First-principles data

RhNiCu (space group P3m1) by PBE → calculated bandgap 0.00 eV